[HSE06 hybrid DFT] monoclinic HfO2, Ti_i, charge -1, spin 1/2, about C1 symmetry, nucleus: Hf with 7 O at 2.03 to 2.25 Å, 5.15 Å from the atom with the most spin (remark: hardly checked against measurements for such a metal; the orbital term is left out, and may be large; the isotropic part lacks core polarization): ¹⁷⁷Hf isotropic hyperfine parameter a_iso = 14.6 MHz, axial part (A∥ − A_iso)/2 of the ¹⁷⁷Hf hyperfine tensor = 0.43 MHz